Simulation summary

Tl<sub>2</sub>ZnSnS<sub>4</sub>(110) slab (space group I-42m, No. 121) | r²SCAN+rVV10 | surface energy: 0.29 J m-2